We ran AM05+SOC on NbPtCu2 (space group P4/mmm, no. 123) and found that its DOS near E_F (about ±0.2 eV) is 1.194 states/eV per atom.